NaSrSb in Pnma
functional: r2SCAN+rVV10
B0: 31 GPa

SiO₂ in #140
functional: DFT-r2SCAN
B0: 48 GPa
experiment: SiO2 (amorphous, fused silica): bulk modulus 37 GPa (298 K, adiabatic)

K₃CaY₃Te₇ in #156
functional: DFT-r2SCAN
B0: 30 GPa

Fe₂O₃ in #12
functional: r2SCAN+U+rVV10
B0: 177 GPa
experiment: Fe2O3 (hematite (corundum), R-3c): bulk modulus 225 GPa (298 K, isothermal, K' fixed at 4)

W₄Fe₄Si₃As in #215
functional: DFT-r2SCAN
B0: 248 GPa

Sr₈Ru₄WTeO₂₄ in #12
functional: DFT-r2SCAN
B0: 122 GPa

Rh₂BeSi in #225
functional: DFT-r2SCAN
B0: 255 GPa

Mn₂SiTe₄ in #82
functional: r2SCAN+rVV10
B0: 33 GPa

ordered Cd₂AsI₀.₅Br₀.₅ in #121
functional: r2SCAN+rVV10
B0: 37 GPa

Co6Be7Al3 in P4/mmm
functional: DFT-r2SCAN
B0: 184 GPa

KFe₅O₈ in #212
functional: r2SCAN+U
B0: 176 GPa

YSc₂O₄ in #6
functional: DFT-r2SCAN
B0: 166 GPa